First-principles data

Al2In2Li4Se3S5 (space group P1, No. 1); DFT (PBEsol); calculated direct gap E_g,dir 2.531 eV
C16H6Cl2N4 (space group P2_1/c, No. 14), at 1 GPa; HSE06+D3(BJ) (remark: without LO-TO splitting); top zone-centre optical mode 3242 cm^-1